Simulation summary

DFT-PBEsol run on CeBa₂GeO₆ (space group Fm3̄m) finished: formation energy = -2.80 eV atom⁻¹
r2SCAN+rVV10 run on silver thiophosphate (space group Cm) finished: net magnetization = 0.00 μB per atom
DD-r2SCANH with spin-orbit coupling run on lanthanum aluminum nitride LaAl₂N₃ (space group Cmc2₁) finished: smallest vertical gap relative to the band gap Eg, both from DD-r2SCANH = 0.16 eV
DFT-r2SCAN run on barium cadmium antimonide BaCd₂Sb₂ (space group P3̄m1) finished: net magnetization = 0.00 μB per atom
DFT-r2SCAN run on BiReO4 (space group Cmcm) finished: shear modulus = 70 GPa, Young's modulus (Y) = 181 GPa
DFT-r2SCAN run on calcium zirconium nitride Ca₄ZrN₃ (space group P2₁/m) finished: average volume per atom = 19.5 A^3/atom
r2SCAN+rVV10 run on ScIn4S7 (space group C2/m) finished: ρ = 4.53 g/cm³, energy above the lowest-energy combination of other phases = 94 meV atom⁻¹, cohesive energy of the solid = 4.00 eV atom⁻¹, DOS at the Fermi level = 0.27 per eV per atom
DFT-r2SCAN run on LiNbRhGa (space group F-43m) finished: average volume per atom = 14.2 A^3/atom